DFT results

* Cs2CoS2F [P-3m1]: DFT-HSE06 theoretical widest gap in the density of states around EF 2.146 eV, theoretical E_gap (HOMO-LUMO) 2.146 eV
* Cd3Zn5S4Se4 [P3m1]: DFT-HSE06 theoretical widest gap in the density of states around EF 1.764 eV, theoretical E_gap (HOMO-LUMO) 1.764 eV
* CdZnSeTe [Pmn21], indium atom occupying a zinc lattice site (In_Zn), 1 out of 8: DFT-HSE06 theoretical widest gap in the density of states around EF 0.932 eV, theoretical E_gap (HOMO-LUMO) 0.000 eV
* 6H-Ba3CaRu2O9: DFT-HSE06 (remark: not the ground state) theoretical widest gap in the density of states around EF 1.726 eV, theoretical E_gap (HOMO-LUMO) 1.726 eV
* SrMg5Bi4 [P-3m1]: TASK theoretical widest gap in the density of states around EF 1.665 eV, theoretical E_gap (HOMO-LUMO) 1.665 eV
* Ca4BiTe2I [I4/mmm]: DD-RSH-CAM theoretical widest gap in the density of states around EF 1.974 eV, theoretical E_gap (HOMO-LUMO) 1.974 eV
* orthorhombic calcium metagermanate perovskite: optB88-vdW theoretical widest gap in the density of states around EF 2.362 eV, theoretical E_gap (HOMO-LUMO) 2.362 eV
* Sb2S2Te [R3m]: MN12-SX theoretical widest gap in the density of states around EF 1.052 eV, theoretical E_gap (HOMO-LUMO) 1.052 eV
* In3GaP2As2 [R3m], nitrogen atom occupying a phosphorus lattice site (N_P) (site 4 of 4), 1 out of 12: DFT-HSE06 theoretical widest gap in the density of states around EF 0.370 eV, theoretical E_gap (HOMO-LUMO) 0.370 eV
* InGaP2 [Cm]: DFT-HSE06 theoretical widest gap in the density of states around EF 1.845 eV, theoretical E_gap (HOMO-LUMO) 1.845 eV; vs experiment: Ga0.5In0.5P (alloy, F-43m): band gap = 1.92 eV (298 K, totally disordered alloy, near 1:1 Ga:In)
* strontium hafnium oxide [Cmcm], magnesium atom occupying a strontium lattice site (Mg_Sr) (4-fold site), 25% Mg-doped: DFT-HSE06 theoretical widest gap in the density of states around EF 5.647 eV, theoretical E_gap (HOMO-LUMO) 5.647 eV; vs experiment: undoped SrHfO3 (cubic perovskite, Pm-3m): band gap = 6.1 eV
* Mg2Al2S2Se3, 2D slab: HISS theoretical widest gap in the density of states around EF 2.854 eV, theoretical E_gap (HOMO-LUMO) 2.854 eV